First-principles data

* TaGe<sub>2</sub> [P3<sub>2</sub>12, no. 153], Co substitutional on Ge (Co<sub>Ge</sub>), substituted fraction x = 1/18: HSE06 near-Fermi-level density of states (DOS, window half-width ≈ 0.4 eV) 0.236 states/eV per atom, DOS spin polarization near E<sub>F</sub> -1.66 %, total spin moment m<sub>s</sub> of the cell 1.891 Bohr magnetons, maximum local spin moment 1.932 Bohr magnetons
* Nb<sub>2</sub>W<sub>3</sub>Mo<sub>2</sub> [R-3m, no. 166], neutral W-on-Mo antisite (W<sub>Mo</sub>), 28-site supercell: rev-vdW-DF2 near-Fermi-level density of states (DOS, window half-width ≈ 0.4 eV) 0.469 states/eV per atom
* Zr<sub>5</sub>TaIr<sub>2</sub> [P-4m2, no. 115]: PBEsol near-Fermi-level density of states (DOS, window half-width ≈ 0.4 eV) 1.069 states/eV per atom, excess enthalpy over a mechanical mixture of Pm-3n Zr<sub>3</sub>Ir and Pm-3n Ta<sub>3</sub>Ir 26.20 meV/atom
* Y<sub>8</sub>P<sub>3</sub>Se<sub>4</sub>S [R-3m, no. 166]: r2SCAN near-Fermi-level density of states (DOS, window half-width ≈ 0.4 eV) 0.335 states/eV per atom
* Y2Ir5P2 [P4/mmm]: HLE17 near-Fermi-level density of states (DOS, window half-width ≈ 0.4 eV) 0.419 states/eV per atom
* MgCu<sub>8</sub>In<sub>3</sub> [P3m1, no. 156], neutral Cu monovacancy (V<sub>Cu</sub>) (site 1 of 4), 36-site supercell: PBEsol near-Fermi-level density of states (DOS, window half-width ≈ 0.4 eV) 0.296 states/eV per atom
* TiAlIr<sub>2</sub>Co<sub>4</sub> [Pmm2, no. 25]: PBEsol near-Fermi-level density of states (DOS, window half-width ≈ 0.4 eV) 1.247 states/eV per atom, DOS spin polarization near E<sub>F</sub> -28.06 %, maximum local spin moment 1.102 Bohr magnetons
* Cu<sub>6</sub>ZnGa [P-6m2, no. 187]: AM05 near-Fermi-level density of states (DOS, window half-width ≈ 0.4 eV) 0.285 states/eV per atom
* LaY6LuSi8 [Cm]: r2SCAN+rVV10 near-Fermi-level density of states (DOS, window half-width ≈ 0.4 eV) 0.571 states/eV per atom
* gamma-TiAl [P4/mmm]: PBEsol+U near-Fermi-level density of states (DOS, window half-width ≈ 0.4 eV) 0.895 states/eV per atom
* Ag<sub>6</sub>GaAl [P4/mmm, no. 123]: HISS near-Fermi-level density of states (DOS, window half-width ≈ 0.4 eV) 0.241 states/eV per atom
* Y2Cu4GaAl3 [P-4m2]: HSE06 near-Fermi-level density of states (DOS, window half-width ≈ 0.4 eV) 0.391 states/eV per atom